Simulation summary

Ir1 La4 S1 Se2 [P2/m] / r2SCAN+rVV10 / ΔH_f: -1.93 eV/atom
ordered HgI0.5Br1.5 [Pmm2] / r2SCAN+rVV10 / ΔH_f: -0.45 eV/atom